Calculated properties

Within SevenNet-l3i5 (machine-learned potential), Ni2HfGe2 (I4/mmm) is found to have a lowest zone-center optical phonon frequency (negative if imaginary) of 82.57 1/cm.
tetragonal CsZn₄Bi₂As (P4/mmm) was studied in PET-OMat-S (machine-learned potential), where its lowest zone-center optical phonon frequency (negative if imaginary) equals 31.32 1/cm.